{"formula": "Ni2Sn", "sg": "P63/mmc, no. 194", "case": "palladium dopant on a nickel site (11-fold site), 1 out of 24", "xc": "DFT-PBEsol", "substitution energy [eV]": -0.09}
{"formula": "CdGeTeO6", "sg": "P312, no. 149", "case": "nitrogen dopant on an oxygen site, 1 out of 18", "xc": "SCAN+rVV10", "remark": "doubtful: it includes the strain energy of another functional's geometry", "substitution energy [eV]": 4.43}
{"formula": "Au3Cu", "sg": "Pm-3m", "case": "Ge substituting for Cu, 1 in 8", "xc": "DFT-HSE06", "substitution energy [eV]": 0.81}
{"formula": "m-LaNbO4", "case": "strontium dopant on a lanthanum site, 1 out of 4", "xc": "BEEF-vdW", "remark": "doubtful: it includes the strain energy of another functional's geometry", "substitution energy [eV]": 3.64}
{"formula": "ZrTi2NiSi4", "sg": "Pm, no. 6", "case": "tungsten dopant on a zirconium site, 1 out of 4", "xc": "PET-OMat-S (machine-learned potential)", "substitution energy [eV]": 1.77}
{"formula": "Zr3S2Te4", "sg": "P3m1", "case": "Bi substituting for Zr (site 2 of 3), 1 in 12", "xc": "rev-vdW-DF2", "remark": "doubtful: it includes the strain energy of another functional's geometry", "substitution energy [eV]": 3.68}
{"formula": "ordered W0.2Mo0.8S0.8Se1.2", "case": "antimony dopant on a selenium site (site 1 of 6) in a sheet, 1 out of 12", "xc": "DFT-r2SCAN", "substitution energy [eV]": 2.14}
{"formula": "Ta3GaC", "sg": "Cmcm", "case": "Mo substituting for Ta (15-fold site), 1 in 18", "xc": "DFT-HSE06", "remark": "doubtful: it includes the strain energy of another functional's geometry", "substitution energy [eV]": 0.85}
{"formula": "ScRh2Ni", "sg": "P4/mmm, no. 123", "case": "iron dopant on a rhodium site, 1 out of 16", "xc": "DFT-r2SCAN", "substitution energy [eV]": 0.72}
{"formula": "Zr3GeO8", "sg": "I-42m, no. 121", "case": "strontium dopant on a zirconium site (8-fold site), 1 out of 6", "xc": "DFT-HSE06", "remark": "doubtful: it includes the strain energy of another functional's geometry", "substitution energy [eV]": 8.36}
{"formula": "K2AuSb", "sg": "Cmcm, no. 63", "case": "cadmium dopant on a gold site, 1 out of 8", "xc": "DFT-HSE06", "remark": "doubtful: it includes the strain energy of another functional's geometry", "substitution energy [eV]": 1.20}
{"formula": "MgYRh", "sg": "P31m, no. 157", "case": "hafnium dopant on an yttrium site, 1 out of 9", "xc": "optB86b-vdW", "remark": "doubtful: it includes the strain energy of another functional's geometry", "substitution energy [eV]": 0.59}